| Compound | Symmetry | System | Functional | Theoretical band gap [eV] | measured |
|---|---|---|---|---|---|
| NpAsTe | P4/nmm | (100) surface, 6.1 Å film | PBEsol | 0.00 | - |
| YScIrZn | F-43m | - | optB88-vdW | 0.00 | - |
| CoAlCl₆ (cobalt aluminum chloride) | No. 5 | sheet, 1 layer | r²SCAN+rVV10 | 2.07 | - |
| V4Ni2P3 | - | (010) film, about 10 Å thick ({10-10} on the underlying hexagonal axes), with W for the outermost V | PBEsol | 0.00 | - |
| KLiZnO₂ (potassium lithium zinc oxide) | No. 12 | - | r2SCAN | 2.87 | - |
| FePt2 | I41/amd | (001) surface, 11.5 Å film | HISS | 0.00 | - |
| Pd2AuBi4 | R-3m | (10-11) surface, 7.8 Å film | PBEsol | 0.00 | - |
| CuBiO₃ (copper bismuth oxide) | - | (100) film, about 10 Å thick (on the ordered crystal's own axes), with Sb for the outermost Bi | HSE12 | 0.00 | - |
| Ca₄Al₂N (calcium aluminum nitride) | No. 141 | (110) surface, 5.1 Å film | HSE06 | 0.00 | - |
| Fr₂Sb₃ (francium antimonide) | No. 69 | - | HSE06 | 0.68 | - |
| MgAuZn₂ intermetallic | No. 139 | (100) surface, 6.0 Å film | r2SCAN | 0.00 | - |
| Sr2Sc2Ag2Te3Se3 | Amm2 | - | r2SCAN | 0.90 | - |
| FePt₂Ni₈ intermetallic | No. 12 | (100) surface, 6.2 Å film | PBEsol | 0.00 | - |
| Ir4Co | I4/m | - | HSE06 | 0.00 | - |
| TaRuCoGa | F-43m | (110) surface, 4.3 Å film | HSE06 | 0.00 | - |
| Sc5Al3 | I4/mmm | (100) surface, 6.5 Å film | HSE06 | 0.00 | - |
| L21 MnRh₂Al | - | - | MVS | 0.00 | - |
| Co₄Pt₄Ni intermetallic | No. 139 | (110) surface, 11.2 Å film | LDA | 0.00 | - |
| HfZr₃N₄O₂ | No. 38 | - | TPSSh | 2.44 | - |
| LaPTe | Pnma | (010) surface, 8.0 Å film | HSEsol | 0.41 | - |
| Ta₅Fe intermetallic | No. 123 | - | BEEF-vdW | 0.00 | - |
| Na₂LiCoH₆ (sodium lithium cobalt hydride) | No. 225 | (110) surface, 4.9 Å film | PBEsol | 2.07 | - |
| IrAg2CuAl4 | P3m1 | (11-20) surface, 4.2 Å film | PBEsol | 0.00 | - |
| TaNb₂W₃ intermetallic | No. 123 | (110) surface, 6.8 Å film | HSE06 | 0.00 | - |
| InAlSe₂ (indium aluminum selenide) | No. 2 | (100) surface, 14.8 Å film | PBEsol | 1.00 | - |
| Hf₂CrRh intermetallic | No. 123 | (110) surface, 6.8 Å film | HISS | 0.00 | - |
| In₂Al₃P₅ (indium aluminum phosphide) | No. 5 | - | HSEsol | 2.25 | - |
| (100) Rb₂HOBr surface | No. 11 | 13.1 Å film | HSE06 | 4.48 | - |
| (010) PbCd₂SeTe₂ surface | No. 8 | 9.0 Å film | HSE06 | 2.03 | - |
| Mn3Ga4 | R-3m | - | r²SCAN+rVV10 | 0.00 | - |
| ZrSnS2Te2 | Pm | - | HSEsol | 0.00 | - |
| LiGaO₂ (lithium gallium oxide) | No. 122 | (110) surface, 6.3 Å film | HISS | 5.28 | bulk LiGaO2 (Pna21): band gap 5.2 eV |